Computed values

With DFT-r2SCAN, we obtain for ordered TlHg$_{0.5}$Cd$_{0.5}$F$_3$ (space group C2/m) an electrons per atom (filled shells, Tl 6s) of 1.9, a band centre from the valence band top (filled shells, Tl 6s) of -1.94 eV, an electrons per atom (filled shells, Tl 6p) of 0.4, a band centre from the valence band top (filled shells, Tl 6p) of -2.71 eV, an electrons per atom (filled shells, Hg 5d) of 9.9 and a band centre from the valence band top (filled shells, Hg 5d) of -4.03 eV.